Computed values

a-InGaZnO4 at a low density of 4.75 g/cm³, Zn atom (bonded to 4 O; 3.98 Å from the defect) at an O vacancy holding one H (charge -1; as H on metal; the missing O was bonded to 3 In; nearest metals In at 1.6 Å, In at 1.9 Å, In at 2.1 Å, Zn at 3.0 Å and Zn at 3.3 Å) | HSE06 on r2SCAN geometries (remark: such values missed their lab check; a learned potential made the glass; it may ionize in a larger cell; metals trap two of the electrons, and in HSE06 such forms are almost never as stable as charge +1) | QCC C_Q for Zn-67: 27.2 MHz